Calculated properties

We ran one-shot HSE06 on r2SCAN+rVV10 orbitals and geometries on a vacuum-separated Hf0.5Zr0.5O2 (011) slab containing 8 cation planes and constructed from the non-centrosymmetric orthorhombic structure (space group Pca2_1) (polar axis along c, alternating Hf/Zr layers, 3 OH⁻ added to the positive face and 3 H⁺ to the negative face per 1×2 cell (75 Å²)) (remark: not checked against measurements; the bare film is only metastable; it may have no barrier to the lower form; sensitive to the arrangement of H; only metastable) and found that its ionisation potential shift relative to the clean slab (measured from the bulk valence band maximum, averaged over the two faces) is 0.38 eV.
When a free-standing (001) slab of tetragonal (P42/nmc) HfO2 with 6 cation layers (reference cell for hkl: 3.6 × 3.6 × 5.2 Å, adsorbate loading per face: 4 H2O per 25 Å²) is calculated with r2SCAN+rVV10 (remark: not checked against measurements; the bare film is only metastable; it may have no barrier to the lower form; some molecules are loosely bound and turn easily; sensitive to the arrangement of H; only metastable), the ionisation potential shift relative to the clean slab (measured from the bulk valence band maximum, averaged over the two faces) is -0.77 eV.